We ran PBEsol on rescaled r2SCAN geometries on the In_Cu–Pd_Cu defect pair in Cu [Fm-3m] (108-atom host supercell) (remark: not checked against measurements; only an order of magnitude, with no vibrational entropy) and found that its log10 of the equilibrium pairing constant (the pairs' concentration over the product of the lone atoms', all per host atom, in dilute solution at 100 °C) is 2.3 and its log10 of the equilibrium pairing constant (the pairs' concentration over the product of the lone atoms', all per host atom, in dilute solution at 400 °C) is 2.0.